Computed values

1. BaSr6Ca3 in P-1: r²SCAN N_5d(E_F) of Ba in states/(eV·Ba atom) 1.17, N_4d(E_F) of Sr in states/(eV·Sr atom) 0.83, N_3d(E_F) of Ca in states/(eV·Ca atom) 0.52